- Cu3Au-type HfIr3, Ti incorporated on the Hf sublattice, 1-in-8 replacement: r2SCAN density of states within about 0.4 eV of the Fermi level 0.656 states/eV per atom
- LaGdO3 (space group No. 156), at a (0001) biaxial strain of +1%: PBE lattice constant a 3.884 Å, lattice constant c 6.002 Å
- ScGe2SbTe5 (space group No. 156): rVV10 lattice constant a 4.284 Å, lattice constant c 17.28 Å
- WMoSe2Te2 (space group No. 156), As incorporated on the Te sublattice (next to 3 Mo), 1-in-8 replacement: LDA calculated widest gap near the Fermi level 0.326 eV, calculated gap between filled and empty levels 0.000 eV